We ran DFT (PBEsol) on the neutral Br vacancy (V(Br)) in a sheet of ZrSHBr (48-atom cell) and found that its net spin magnetization integrated over the cell is 1 μB and its highest spin moment of any atom is 0.075 μB.
We ran PET-OMat-S (machine-learned potential) on a neutral Te-on-Mo antisite (Te(Mo)) (site 3 of 4) in Mo4SSeTe6 (Cm) (24-atom cell, from the pure elements) (remark: doubtful: it includes the strain energy of another functional's geometry) and found that its E_f is 3.51 eV.
When a (11-20)-oriented Li2BaCaP2 surface (P-3m1) (4.4 Å film) is calculated with r2SCAN meta-GGA, the calculated Eg^dir is 0.996 eV.
When Ca-site Lu (Lu(Ca)) in CaTi2O4 (Cmcm) (1 in 6) is calculated with PBEsol+DMFT, the long-time d-shell moment in the paramagnet (maximum over sites) is 0.335 μB and the largest instantaneous d-shell moment m_inst is 1.386 μB.